Calculated properties

With BEEF-vdW, we obtain for SrAuIn2Ge (space group I4mm) an enthalpy of formation of -0.42 eV atom⁻¹.

Calculations on lithium calcium magnesium fluoride (Li2CaMgF6) (space group R3) with hybrid DFT (HSE06) yield an enthalpy of formation of -3.53 eV atom⁻¹.